Computed values

Compound  Space group  System  Theory  Remark  Hole capture cross-section σ_p at 300 K via direct multiphonon emission, defect charge q = 0 before capture [cm²]  Hole capture cross-section σ_p at 150 K via direct multiphonon emission, defect charge q = 0 before capture [cm²]  Hole capture cross-section σ_p at 450 K via direct multiphonon emission, defect charge q = 0 before capture [cm²]  Direct multiphonon hole capture coefficient at 300 K for the defect in charge state 0 [cm³/s]  Activation energy of the hole capture cross section near 300 K for charge state 0 [eV]
monoclinic HfO2  P21/c  Au on Hf's site, net spin 0 μB at charge +1 and 1 μB at charge 0, in a metastable form at charge 0  HSE06 + one-dimensional multiphonon theory  one charge is never the lowest (negative U); the host also self-traps holes; such values missed their lab check badly, and real capture can be far faster  1.9e-17  2.1e-17  1.9e-17  1.3e-10  0.00